BiAsSe2Te, sheet by LDA → calculated Eg (direct) 1.014 eV
wurtzite SiGe (P6_3mc) by GW (G0W0@PBE) → calculated Eg (direct) 0.905 eV
1T-SnSe2 (P-3m1), +6.75% shear strain between [11-20] and [1-100] by HSE06 → calculated Eg (direct) 1.552 eV [experimental value: unstrained SnSe2 (CdI2 type, P-3m1): smallest direct gap 1.62 eV (single crystal, 300 K, forbidden direct transitions, optical absorption edge)]
W2Mo2S7Se (P3m1), P = 1 GPa by r2SCAN+D3(BJ) → calculated Eg (direct) 1.260 eV
Hf3S5Se, two-dimensional crystal by PBEsol → calculated Eg (direct) 1.134 eV
Al4P2AsSb (Pmm2), [001] axis strained by +3%, remaining dimensions unchanged by r2SCAN → calculated Eg (direct) 1.056 eV
SnGaSbSe4, two-dimensional crystal by HSE06 → calculated Eg (direct) 0.976 eV
GeSn5N8 (Pm), shear strain of +3% between the [001] and [010] directions by PBE+D3(BJ) → calculated Eg (direct) 0.189 eV